DFT results

Within RPBE, As2BeGe (11-20) (space group R3m) (9.7 Å film) (remark: doubtful: it includes the strain energy of another functional's geometry) is found to have an E_surf of 0.58 J m-2.